Computed values

crystal; space group; functional; result; observed
V2NbTa2C5; Cm; PET-MAD-S 1.6 (machine-learned potential); "Voigt–Reuss–Hill shear modulus 147.0 GPa; VRH-averaged elastic modulus E 360.2 GPa; VRH Poisson's ratio 0.225; vL (polycrystal) 6.474 km/s; polycrystalline shear wave velocity 3.856 km/s; Debye temperature from elastic constants 583.0 K"; -
WCoCu; P3_112; EAM (force field); "Voigt–Reuss–Hill shear modulus 72.29 GPa; VRH-averaged elastic modulus E 196.3 GPa; elastic constant C11 331.1 GPa; elastic constant C12 172.4 GPa; elastic constant C13 156.1 GPa; elastic constant C33 458.9 GPa"; -
FeSi-type RuSi; -; PBEsol; "Voigt–Reuss–Hill shear modulus 111.4 GPa; VRH-averaged elastic modulus E 287.9 GPa; elastic constant C11 332.1 GPa; elastic constant C12 180.8 GPa; elastic constant C44 144.2 GPa"; -
BaSO4; Cmcm; PBEsol; "Voigt–Reuss–Hill shear modulus 17.13 GPa; VRH-averaged elastic modulus E 46.01 GPa; VRH Poisson's ratio 0.343; vL (polycrystal) 4.293 km/s; polycrystalline shear wave velocity 2.100 km/s"; BaSO4 (barite, Pnma): shear modulus 22.3 GPa (isotropic polycrystal average), Young's modulus 57.8 GPa (polycrystal, natural massive barite), Poisson's ratio 0.31 (isotropic polycrystalline average), longitudinal speed of sound 4.37 km/s (isotropic polycrystalline average), transverse speed of sound 2.3 km/s
cubic SrTiO3; -; PBE; "Voigt–Reuss–Hill shear modulus 108.9 GPa; VRH-averaged elastic modulus E 269.4 GPa; elastic constant C11 314.0 GPa; elastic constant C12 98.66 GPa; elastic constant C44 109.8 GPa"; shear modulus 117 GPa (perovskite, isotropic aggregate), Young's modulus 267 GPa, C11 318 GPa (single crystal), C12 100.64 GPa (cubic, single crystal, 298 K), C44 123.6 GPa (cubic, single crystal)
YSc2InN4; I-4m2; PET-OMat-S (machine-learned potential); "Voigt–Reuss–Hill shear modulus 112.4 GPa; VRH-averaged elastic modulus E 275.3 GPa; elastic constant C11 293.8 GPa; elastic constant C12 96.64 GPa; elastic constant C13 105.1 GPa; elastic constant C33 299.9 GPa"; -
Ge3Si2C; I-4m2; r2SCAN; "Voigt–Reuss–Hill shear modulus 74.16 GPa; VRH-averaged elastic modulus E 178.8 GPa; elastic constant C11 203.5 GPa; elastic constant C12 34.10 GPa; elastic constant C13 62.90 GPa; elastic constant C33 185.4 GPa"; -
FeNi2; I4/mmm; PET-OMat-S (machine-learned potential); "Voigt–Reuss–Hill shear modulus 83.45 GPa; VRH-averaged elastic modulus E 214.1 GPa; elastic constant C11 315.9 GPa; elastic constant C12 39.75 GPa; elastic constant C13 130.2 GPa; elastic constant C33 245.2 GPa"; -
CaGa2Se4; I-4; PBEsol; "Voigt–Reuss–Hill shear modulus 15.30 GPa; VRH-averaged elastic modulus E 38.93 GPa; elastic constant C11 70.67 GPa; elastic constant C12 18.48 GPa; elastic constant C13 21.20 GPa"; -
Mn4GeS8; F-43m; PET-OMat-S (machine-learned potential); "Voigt–Reuss–Hill shear modulus 37.28 GPa; VRH-averaged elastic modulus E 100.2 GPa; elastic constant C11 158.0 GPa; elastic constant C12 77.96 GPa; elastic constant C13 84.80 GPa; elastic constant C33 149.9 GPa"; -
Ge2SSe3; C2; SevenNet-0 (machine-learned potential); "Voigt–Reuss–Hill shear modulus 8.37 GPa; VRH-averaged elastic modulus E 21.22 GPa; VRH Poisson's ratio 0.267; vL (polycrystal) 2.554 km/s; polycrystalline shear wave velocity 1.439 km/s; Debye temperature from elastic constants 156.3 K"; -
Sn5Sb; Cm; PET-OMAD-S (machine-learned potential); "Voigt–Reuss–Hill shear modulus 18.71 GPa; VRH-averaged elastic modulus E 50.23 GPa"; -
Sn4SSe2Te; Pmmm; r2SCAN; "Voigt–Reuss–Hill shear modulus 23.23 GPa; VRH-averaged elastic modulus E 60.84 GPa; VRH Poisson's ratio 0.309; vL (polycrystal) 3.756 km/s; polycrystalline shear wave velocity 1.973 km/s; Debye temperature from elastic constants 217.5 K"; -
PbSrHf2O6; P4/mmm; MACE-MPA-0 (machine-learned potential); "Voigt–Reuss–Hill shear modulus 90.26 GPa; VRH-averaged elastic modulus E 229.7 GPa; elastic constant C11 324.8 GPa; elastic constant C12 92.87 GPa; elastic constant C13 89.64 GPa; elastic constant C33 320.0 GPa"; -
Sr4AlSbO8; C2/m; PET-MAD-S 1.6 (machine-learned potential); "Voigt–Reuss–Hill shear modulus 76.56 GPa; VRH-averaged elastic modulus E 190.3 GPa"; -
TaW2Ge3Si3; I4mm; PET-OMat-S (machine-learned potential); "Voigt–Reuss–Hill shear modulus 135.2 GPa; VRH-averaged elastic modulus E 324.0 GPa; elastic constant C11 298.6 GPa; elastic constant C12 138.7 GPa; elastic constant C13 82.20 GPa; elastic constant C33 412.6 GPa"; -